DFT results

With rev-vdW-DF2//r²SCAN+rVV10, we obtain for the reaction ZnH2* → Zn vacancy + ZnH2(g) at a top Zn atom (originally bonded to 4 F and 1 O) on fluorinated wz-ZnO(10-10), 11.9 F nm⁻² (1.34 nm² surface cell) (remark: not checked against measurements; a state may be metastable; the surface is metastable, as it has a lower form) an energy required for desorption of the etch product of 1.62 eV.
Calculations on the reaction In(PMe3)* + 3 F* → In vacancy + InF3(PMe3)(g) at a top In atom (originally bonded to 3 O and 3 F) on fluorinated bixbyite In₂O₃(111) with 3.4 F/nm² (1.78 nm² surface cell) with RPBE//r²SCAN+rVV10 (remark: not checked against measurements; a state may be metastable) yield an energy required for desorption of the etch product of 2.72 eV.
With RPBE//r²SCAN+rVV10, we obtain for the reaction Co(Me2amd)2* → Co vacancy + Co(Me2amd)2(g) (Me2amd = N,N'-dimethylacetamidinate) at a top Co atom (originally bonded to 5 Cl) on (10-14) CoCl₂ (1.49 nm² surface cell) (remark: not checked against measurements; another spin state is close in energy; its electronic state is in doubt) an energy required for desorption of the etch product of -0.49 eV.
Calculations on the reaction Ga(hfac)* + 2 F* → Ga vacancy + GaF2(hfac)(g) at a top Ga atom (originally bonded to 3 F and 2 O) on surface-fluorinated β-Ga₂O₃(010), 11.6 F nm⁻² (1.37 nm² surface cell) with r²SCAN+rVV10 (remark: not checked against measurements; a state may be metastable; the surface is metastable, as it has a lower form) yield an energy required for desorption of the etch product of 4.85 eV.
With rev-vdW-DF2//r²SCAN+rVV10, we obtain for the reaction Zr(dmae)* + 3 F* → Zr vacancy + ZrF3(dmae)(g) (dmae = 2-dimethylaminoethoxide) at a top Zr atom (originally bonded to 6 F) on β-ZrF4(100) (1.54 nm² cell) (remark: not checked against measurements) an energy required for desorption of the etch product of 3.31 eV.
Calculations on the reaction ScBr3* → Sc vacancy + ScBr3(g) at a top Sc atom (originally bonded to 5 F) on ScF₃(100) at its fivefold site (1.62 nm² surface cell) with HSE06-D3(BJ)//r²SCAN+rVV10 (remark: not checked against measurements; a state may be metastable; the vacancy's form may be peculiar to r2SCAN+rVV10) yield an energy required for desorption of the etch product of 5.41 eV.
With r²SCAN+rVV10, we obtain for the reaction LaI2* + F* → La vacancy + LaFI2(g) at a top La atom (originally bonded to 9 F) on (0001) LaF₃ (1.33 nm² surface cell) (remark: not checked against measurements) an energy required for desorption of the etch product of 6.64 eV.
With r²SCAN+rVV10, we obtain for the reaction HfBr2* + 2 Cl* → Hf vacancy + HfCl2Br2(g) at a top Hf atom (originally bonded to 4 O and 3 Cl) on chlorinated monoclinic HfO₂(-111) surface at a Cl coverage of 9.2 nm⁻² (1.31 nm² surface cell) (remark: not checked against measurements; includes the strain of a crowded layer; may include a rearrangement of the surface) an energy required for desorption of the etch product of 1.53 eV.
With r²SCAN+rVV10, we obtain for the reaction Cu(tfac)2* → Cu(tfac)2(g) (tfac = trifluoroacetylacetonate) at the added Cu atom (originally bonded to 3 Cu) on Cu(111) with an adatom (1.37 nm² cell) (remark: not checked against measurements; a state may be metastable; crowded by its periodic images) an energy required for desorption of the etch product of 1.88 eV.
Calculations on the reaction Zr(C2H5)2* + 2 F* → ZrF2(C2H5)2(g) at the added Zr atom (originally bonded to 6 F) on β-ZrF₄(100) + 1 ZrF₄ unit (1.54 nm² surface cell) with RPBE//r²SCAN+rVV10 (remark: not checked against measurements) yield an energy required for desorption of the etch product of -0.06 eV.
With rev-vdW-DF2//r²SCAN+rVV10, we obtain for the reaction Ga(hfac)* + 2 F* → Ga vacancy + GaF2(hfac)(g) at a top Ga atom (originally bonded to 6 F) on GaF₃(01-12) surface at a six-coordinate site (2.01 nm² surface cell) (remark: not checked against measurements) an energy required for desorption of the etch product of 3.55 eV.
With ωB97M-V//r²SCAN+rVV10, we obtain for the reaction Hf(Me2amd)* + 3 F* → Hf vacancy + HfF3(Me2amd)(g) (Me2amd = N,N'-dimethylacetamidinate) at a top Hf atom (originally bonded to 6 F) on (100) HfF₄ (1.52 nm² surface cell) (remark: not checked against measurements) an energy required for desorption of the etch product of 4.40 eV.